Calculated properties

Within rev-vdW-DF2, the reaction MoO(PhMe)* → MoO* + PhMe* on Mo(110) (remark: this method missed its lab check; the saddle has no imaginary mode on a rigid slab) is found to have an intrinsic activation energy of the surface step, from the adsorbed reactant of 0.89 eV.
I atom transfer from adsorbed SiHI₂ to the Si-terminated (112) surface of tetragonal MoSi₂, leaving SiHI* was studied in optB88-vdW//rev-vdW-DF2 (remark: the same calculation in rev-vdW-DF2 missed its lab check), where its intrinsic activation energy of the surface step, from the adsorbed reactant equals 0.15 eV.
the dissociation of adsorbed Ta(CO) into adsorbed Ta and adsorbed CO on the Al-terminated Al₃Ta(110) surface was studied in rev-vdW-DF2 (remark: this method missed its lab check), where its intrinsic activation energy of the surface step, from the adsorbed reactant equals 1.64 eV.
the reaction Ru(C6H6)(chd)* → Ru(chd)* + C6H6* on Ru(0001) precovered with 3.8 NH per nm² (1.59 nm² cell, chd: 1,3-cyclohexadiene) was studied in optB88-vdW//rev-vdW-DF2 (remark: the same calculation in rev-vdW-DF2 missed its lab check on clean surfaces' barriers; the path may rise further; only an estimate, as no saddle converged), where its intrinsic activation energy of the surface step, from the adsorbed reactant equals 0.92 eV.
Within r2SCAN+rVV10//rev-vdW-DF2, the reaction CCN* → CN* + C* on Al/Ni-terminated NiAl(110) (remark: the same calculation in rev-vdW-DF2 missed its lab check) is found to have an intrinsic activation energy of the surface step, from the adsorbed reactant of 1.28 eV.
Within r2SCAN+rVV10//rev-vdW-DF2, splitting of chemisorbed CHNH₂ into adsorbed CHNH and a hydrogen adatom on Al-terminated Al₃Ti(110) (remark: the same calculation in rev-vdW-DF2 missed its lab check) is found to have an intrinsic activation energy of the surface step, from the adsorbed reactant of 0.99 eV.
Within rev-vdW-DF2, *CH₃CCH → *CH₃CC + *H over Cu(111) (remark: this method missed its lab check) is found to have an intrinsic activation energy of the surface step, from the adsorbed reactant of 1.57 eV and an ETS relative to the gas-phase reactant of 0.21 eV.
dissociation of surface-bound cyclo[CH₂CH₂CH₂CH₂CH] into cyclo[CH₂CH₂CH₂CHCH]* and H* on NbSi₂(101̄2) terminated by Si was studied in RPBE//rev-vdW-DF2, where its intrinsic activation energy of the surface step, from the adsorbed reactant equals 1.23 eV.
Al(C₂H₅)Cl* → AlCl* + C₂H₅* on Al/Co-terminated CoAl(110) was studied in RPBE//rev-vdW-DF2, where its intrinsic activation energy of the surface step, from the adsorbed reactant equals 0.47 eV.
Within RPBE//rev-vdW-DF2, the elementary step *Al(C₂H₅)(acac) → *Al(C₂H₅) + *acac on the Al/Rh termination of RhAl(110) (acac: acetylacetonate) (remark: the surface itself rearranges; DFT didn't follow the whole path) is found to have an intrinsic activation energy of the surface step, from the adsorbed reactant of 1.10 eV.
Within rev-vdW-DF2, C₂H₂(a) → 2 CH(a) over the Ni/Si-terminated NiSi(111) facet (remark: this method missed its lab check) is found to have an intrinsic activation energy of the surface step, from the adsorbed reactant of 1.67 eV and an ETS relative to the gas-phase reactant of -1.14 eV.
NHNH(ads) → 2 NH(ads) on Ir(211) was studied in optB88-vdW//rev-vdW-DF2 (remark: the same calculation in rev-vdW-DF2 missed its lab check), where its intrinsic activation energy of the surface step, from the adsorbed reactant equals 1.10 eV and its ETS relative to the gas-phase reactant equals -1.86 eV.
Within optB88-vdW//rev-vdW-DF2, splitting of chemisorbed TaF₃ into adsorbed TaF₂ and a fluorine adatom on Si-terminated TaSi₂(101̄2) (remark: the same calculation in rev-vdW-DF2 missed its lab check) is found to have an intrinsic activation energy of the surface step, from the adsorbed reactant of 0.54 eV and an ETS relative to the gas-phase reactant of -2.49 eV.
the reaction SiI* → I* + Si* on Si/Ti-terminated C54-TiSi2(131) (axes a < b < c) was studied in optB88-vdW//rev-vdW-DF2 (remark: the same calculation in rev-vdW-DF2 missed its lab check; the surface itself rearranges), where its intrinsic activation energy of the surface step, from the adsorbed reactant equals 0.27 eV.
the surface reaction Mo((CH₃)₃CNH₂)(NH₂)(ads) → Mo(NH₂)(ads) + (CH₃)₃CNH₂(ads) on Mo/N-terminated β-Mo₂N(001) was studied in RPBE//rev-vdW-DF2 (remark: an earlier saddle may be higher), where its intrinsic activation energy of the surface step, from the adsorbed reactant equals 1.29 eV.
the reaction CH3C(C)(CH2)NH2* → CH3C(CH2)NH2* + C* on Co(0001) was studied in optB88-vdW//rev-vdW-DF2 (remark: the same calculation in rev-vdW-DF2 missed its lab check), where its intrinsic activation energy of the surface step, from the adsorbed reactant equals 0.62 eV.